DFT results

crystal  space group  system  functional  result
MnTiS4  No. 10  two-dimensional crystal, 1 layer  r²SCAN+rVV10  electron affinity χ 5.78 eV
GaAu2Mn  No. 225  Ge substituting for Ga (Ge_{Ga}), 1 in 8  r2SCAN meta-GGA  density of states N(E) averaged over approximately EF ± 0.4 eV 0.339 states/eV per atom; spin polarisation in the vicinity of the Fermi level -22.08 %; maximum local spin moment 4.278 Bohr magnetons
Mo5Nb4Ti  No. 123  -  GGA-PBEsol  wavenumber of the lowest-lying optical phonon at the Brillouin zone centre (negative if imaginary) 45.17 1/cm
Sc5Si3  No. 193  Ba substituting for Sc (Ba_{Sc}) (8-fold site), 1 in 20  r2SCAN meta-GGA  length of lattice vector a 7.956 Å; c-axis lattice parameter 5.984 Å; doped-site bond distance d_avg, averaged over the 8 nearest neighbours 3.080 Å; per-atom volume change ΔV/V0 4.361 %